DFT (PBEsol) predicts that Ba3Ti2Se6 in I4/mmm (remark: doubtful) has a net magnetic moment μ of 0.05 μB/atom.

MS0 gives In3SbSe2 in Immm (at 0.5 GPa) a calculated band gap of 0.00 eV.

hybrid DFT (HSE06) gives K2Li4PSb in Pmm2 (remark: without LO-TO splitting) a highest optical phonon frequency at Γ of 458 cm⁻¹.

DFT-LDA predicts that Fe4HfSi3 in P4/mmm has a cell volume per atom of 11.1 Å3/atom.

optB86b-vdW predicts that ZrTiAl6 in P-6m2 has a density of states within about 0.2 eV of the Fermi energy of 0.599 states/eV per atom.

HSE06+D3 predicts that AlSCl in P3m1 (+1% uniaxial strain along [1-100]) has a calculated band gap of 4.90 eV.

hybrid DFT (HSE06) gives Sc3ZnO in P63/m (remark: doubtful: it includes the strain energy of another functional's geometry) an enthalpy of formation of -1.36 eV atom⁻¹.

DFT (PBEsol) predicts that NaCaBi in F-43m has a single-crystal elastic constant C44 of 15.46 GPa, a VRH Poisson's ratio of 0.252, a polycrystalline longitudinal sound velocity of 3.259 km s⁻¹, a polycrystalline shear wave velocity of 1.876 km s⁻¹ and a θD^el of 191.1 K.

revPBE0 gives InGaAl4P6 in P3m1 (-2% biaxial strain in the (0001) plane) a calculated smallest direct gap of 3.276 eV.

DFT (PBEsol) gives TiWS2Te2 in P-6m2 a net magnetic moment μ of 0.03 μB/atom.

DFT (r2SCAN) predicts that Ga2AlBSb4 in P3m1 (+1% biaxial strain in the (0001) plane) has a strain perpendicular to the (0001) plane of -0.326 %.

GFN1-xTB (tight binding) predicts that hcp elemental ruthenium in P63/mmc (remark: without LO-TO splitting) has a highest optical phonon frequency at Γ of 196 cm⁻¹.

hybrid DFT (HSE06) predicts that ScNi2 in Fd-3m has a calculated band gap of 0.00 eV.

r²SCAN+rVV10 predicts that CuInBi in P63mc (on the lattice of AuInBi) has a density of states within about 0.2 eV of the Fermi energy of 0.488 states/eV per atom.

TM predicts that BaSr2Sc4O9 in R-3m has a cell volume per atom of 14.2 Å3/atom.

DFT (r2SCAN) predicts that ordered Zr0.5Ti2.5O in Imm2 (remark: doubtful: the cells may differ in a second way, such as a distortion that only some of them made, so their differences needn't come from the stated change) has a theoretical density of 5.272 g/cm³, an average nearest-neighbour interatomic distance of 2.092 Å, a unit-cell parameter a of 5.968 Å, a b-axis lattice constant of 8.003 Å, a lattice constant c of 4.781 Å and an average distance between Zr and its 2 nearest neighbours of 2.339 Å.

r²SCAN+D3(BJ) predicts that WTiMoS6 in P3m1 has a unit-cell parameter a of 3.217 Å, a lattice constant c of 18.25 Å, a theoretical density of 5.281 g/cm³ and an average nearest-neighbour interatomic distance of 2.408 Å.

DFT (PBEsol) gives CaAsPN4 in Cc an electron effective mass m* of 0.62 m_0.

hybrid DFT (HSE06) predicts that Fe2Co2Al in R-3m has a polycrystalline shear wave velocity of 3.861 km s⁻¹ and a θD^el of 552.5 K.

SevenNet-0 (machine-learned potential) gives Zn2Hg2SeS3 in P1 an enthalpy of formation of -0.37 eV atom⁻¹.

DFT (PBEsol) gives cadmium tin nitride (CdSnN2) in I-42d a cell volume per atom of 15.5 Å3/atom.

hybrid DFT (HSE06) predicts that 2H-copper(I) aluminate in P63/mmc (+1.6% biaxial strain in the (10-10) plane) has a calculated band gap of 3.28 eV.

HSE03+SOC gives Pb3Zn2S3Te2 in R3m (remark: doubtful: the cells may differ in a second way, such as a distortion that only some of them made, so their differences needn't come from the stated change) a calculated smallest direct gap of 0.550 eV.

DSH predicts that Ba3Sb2O8 in R-3m (-1.2% biaxial strain in the (0001) plane) has a calculated band gap of 6.48 eV.